First-principles data

[r2SCAN+D3(BJ)] rhombohedral Ba2AuP (barium gold phosphide) (R-3m, no. 166): mean electron effective mass = 0.35 m_e
[r2SCAN+D3(BJ)-ATM] rhombohedral BeZn4S5 (beryllium zinc sulfide) (R3m, no. 160): mean electron effective mass = 0.22 m_e
[DFT (PBEsol)] SnO2 (I41/amd): mean electron effective mass = 0.25 m_e; vs lab value: SnO2 (P42/mnm): electron mass 0.3 m_e (density-of-states)
[DFT (r2SCAN)] BaPbHgO2Br2 (Cm): mean electron effective mass = 0.79 m_e
[DFT (r2SCAN)] MgAg2SnTe3Se (Cm): mean electron effective mass = 0.08 m_e
[HISS] triclinic In2SiS3 (P-1, no. 2), atomically thin sheet, 2 layers: mean electron effective mass = 0.82 m_e
[vdW-DF3-opt2] monoclinic Zn6S5Te (C2, no. 5): mean electron effective mass = 0.14 m_e
[DFT (PBEsol)] monoclinic Pb2Cd2S3Te (Cm, no. 8): mean electron effective mass = 0.26 m_e
[DFT (PBEsol)] BeHgZn2S4 (R3m): mean electron effective mass = 0.16 m_e
[hybrid DFT (HSE06)] Cs4Ca4AsPSb2 (I4mm): mean electron effective mass = 0.23 m_e
[hybrid DFT (HSE06)] orthorhombic CrCl2I (Cmcm, no. 63) (remark: not the ground state): mean electron effective mass = 0.44 m_e
[SCAN+rVV10] W4Mo4SeSTe14 (P1): mean electron effective mass = 0.64 m_e
[r2SCAN+D4] monoclinic LuBiO4 (lutetium bismuth oxide) (C2/c, no. 15): mean electron effective mass = 0.29 m_e
[HLE17] Sr2SnI6 (C2/m), sheet, 1 layer: mean electron effective mass = 0.69 m_e
[DFT (r2SCAN)] tetragonal ordered ZnS0.4Te0.6 (I-4m2, no. 119): mean electron effective mass = 0.14 m_e
[DFT (PBEsol)] monoclinic Be2HgZnTeSe3 (Cm, no. 8): mean electron effective mass = 0.11 m_e
[r2SCAN+D3(BJ)] As2O3 (C2), sheet, 2 layers: mean electron effective mass = 1.72 m_e
[DFT (PBEsol)] rhombohedral K2PbW2O8 (potassium lead tungsten oxide) (R-3m, no. 166): mean electron effective mass = 1.40 m_e
[rVV10] SbBO3 (P-1), sheet, 2 layers: mean electron effective mass = 1.28 m_e
[r2SCAN+D3(BJ)] trigonal GaTeSiAs (P3m1, no. 156) (remark: doubtful): mean electron effective mass = 0.11 m_e
[hybrid DFT (HSE06)] orthorhombic ordered In0.4Ga0.6P (Imm2, no. 44): mean electron effective mass = 0.11 m_e
[rVV10] orthorhombic AlOCl (Pca2_1, no. 29), atomically thin sheet, 2 layers: mean electron effective mass = 0.46 m_e
[DFT (PBEsol)] In3GaAl3N7 (Cm): mean electron effective mass = 0.15 m_e
[DFT (r2SCAN)] Sr2GeAs2 (P21/c): mean electron effective mass = 0.45 m_e
[r2SCAN+D3(BJ)] YAlCO (P63mc): mean electron effective mass = 0.48 m_e
[HISS] monoclinic SnGeS2Se2 (P2_1/m, no. 11), atomically thin sheet, 4 layers (remark: doubtful): mean electron effective mass = 0.32 m_e
[DFT (r2SCAN)] monoclinic Na5HCl4 (C2/m, no. 12): mean electron effective mass = 0.68 m_e
[r2SCAN+D3(BJ)] monoclinic Sb6SeTe8 (C2/m, no. 12), atomically thin sheet, 1 layer: mean electron effective mass = 0.12 m_e
[hybrid DFT (HSE06)] TaNbSbO7F (Amm2): mean electron effective mass = 0.34 m_e
[rVV10] monoclinic ZrSn2PtSe8 (zirconium tin platinum selenide) (C2, no. 5), atomically thin sheet, 1 layer: mean electron effective mass = 0.52 m_e
[DFT (r2SCAN)] LaGa3Al4O12 (Cm): mean electron effective mass = 0.40 m_e
[MS0] monoclinic SrCa3Zr4O12 (strontium calcium zirconium oxide) (Pm, no. 6): mean electron effective mass = 0.82 m_e